| crystal | symmetry | case | theory | remark | result |
|---|---|---|---|---|---|
| Si–N bond cleavage by HF together with H3O⁺ in the silicon nitride cluster model Si(NHSiH3)2(NH2)-NH2 in aqueous solution | - | 3 additional explicit water molecules, 1 M preassociated etchant, associative pathway | ωB97M-V/SMD//B3LYP-D4 | this method missed its lab check; in ωB97M-V/SMD it lies below a neighboring minimum, so is no barrier from that side | Gibbs free energy of TS2 (2 H transfers) relative to the separated reactants at 25 °C -58.5 kJ mol⁻¹ |
| Ni(cyclo[C(CHCH3)CHCHCHCH])(EtCp) adsorbed on Ni(111) | - | - | rev-vdW-DF2 | this method missed its lab check | formation energy referenced to solid Ni and gas-phase CH4 and H2 11.89 eV |
| the reaction CCHCHCHC(C)CHC* → CCHC(C)CHCHCC* + H* on Ru(0001) | - | - | RPBE//rev-vdW-DF2 | not checked against measurements | reaction energy for separately adsorbed reactants and products 0.59 eV |
| a-SiO2 surface at a coverage of 4.1 Si-CH3 nm⁻² | - | etch step (*O)2Si(CH3)2 + HCl(g) → (*O)2SiCl(CH3) + CH4(g) (HCl replacing CH3), fourfold-coordinated Si, initially 1.64/1.65 Å from its O neighbors and 1.84/1.85 Å from its C neighbors, 1.84 Å bond dissociates, 1.45 nm² simulation cell | HSE06-D3(BJ)//r²SCAN+rVV10 with a CCSD(T) cluster correction | r2SCAN+rVV10 missed its lab check on barriers; may include the release of crowding strain; one patch of a glass that a learned potential made; one site of one small amorphous model | activation energy from the adsorbed state 2.06 eV; saddle-point energy relative to the separated-reactant asymptote 1.78 eV; E_a,rev (from adsorbed products) 3.29 eV |
| an interstitial O2 molecule in amorphous In-Zn oxide (In:Zn = 1:3) | - | at a site beside a void where it rests at charge 0 as a triplet O2 molecule, with O bonded to no metal, and O bonded to Zn at 2.27 Å, Fermi level at the conduction band minimum, against O2 gas | HISS | a learned potential made the glass; not checked against measurements, and a related check on crystals missed; without dispersion; one site in one model | defect formation energy, q = 0 1.34 eV; defect formation energy, q = -1 -0.08 eV |
| amorphous InGaZnO_x (In/Ga/Zn molar ratio 4/1/1) | - | In atom (bonded to 6 O at 2.15 to 2.26 Å), defect-free, melt-quenched sample 2 | LAK on r²SCAN geometries | such values missed their lab check, which had only other elements; a learned potential made the glass | ¹¹⁵In quadrupolar coupling constant C_Q 196 MHz |
| aqueous cleavage of the Si-O bond of SiF3-OSO2OH (a cluster model of SiO2 in sulfuric acid) by water | - | 3 additional explicit water molecules, pure water, associative mechanism | ωB97M-V/SMD//B3LYP-D4 | this method missed its lab check | Gibbs free energy change from the separated reactants to the product complex at 25 °C -70.2 kJ mol⁻¹ |
| amorphous InGaZnO4 of low density (5.53 g/cm³) | - | Ga atom (with a share of the trapped electrons; neighbours O at 1.86, 1.87 and 1.89 Å; nearest metal Zn at 2.50 Å; 1.62 Å from the defect) at an O vacancy (charge 0; the missing O was bonded to 2 In, 1 Ga and 1 Zn; nearest metals Zn at 1.5 Å, Ga at 1.6 Å, In at 2.3 Å, In at 2.6 Å and Zn at 3.8 Å) | HSE06 ΔSCF on r²SCAN geometries | not checked against measurements; a learned potential made the glass | Ga 2p chemical shift in binding energy, referenced to the average of all Ga sites in the defect-free film -0.41 eV |
| the gas-phase reaction ZrCl3(OCH2CF3) → ZrCl3 + OCH2CF3 | - | - | a collision-limit estimate on ωB97M(2)//PBE0-D3(BJ) | not checked against measurements | maximum possible log10 k∞ at 200 °C, k∞ in s⁻¹ -34.6; maximum possible log10 k∞ at 300 °C, k∞ in s⁻¹ -25.1; maximum possible log10 k∞ at 400 °C, k∞ in s⁻¹ -18.5 |
| gaseous SOI2⁻ | - | doublet, anion of: diiodooxosulfur | ωB97X-D3(BJ) | - | harmonic wavenumber of normal mode 1 of 6 in order of increasing frequency 75 cm^-1; harmonic wavenumber of normal mode 2 of 6 in order of increasing frequency 79 cm^-1; harmonic wavenumber of normal mode 3 of 6 in order of increasing frequency 120 cm^-1; harmonic wavenumber of normal mode 4 of 6 in order of increasing frequency 131 cm^-1; harmonic wavenumber of normal mode 5 of 6 in order of increasing frequency 318 cm^-1; harmonic wavenumber of normal mode 6 of 6 in order of increasing frequency 1195 cm^-1 |
| beta-Si3N4 | P63/m | S replacing N (S_N), most favourable atomic arrangement for each defect charge | r2SCAN | not checked against measurements | relaxation volume in charge state -3 with the Fermi level at the valence band maximum 2.9 Å³; defect relaxation volume in charge state -3 at E_F = E_CBM -4.0 Å³; slope of defect formation energy vs. (001) biaxial tensile strain, charge state -3, Fermi level at VBM 175 meV/%; minimum ∂E_form/∂ε over orientations, uniaxial tension along [100] with lateral relaxation, charge state -3, Fermi level at E_v -8 meV/%; maximum strain derivative of the defect formation energy over orientations, uniaxial tension along [100], charge state -3, Fermi level at the VBM 108 meV/% |
| CF4 adsorbed on a bare TiN(100) slab | - | molecular adsorbate, areal density 0.86 nm⁻² | r²SCAN+rVV10 | the program warned about an electronic state | Q_Bader(adsorbate), net -0.05 e; change in work function on adsorption (ΔΦ) -0.17 eV |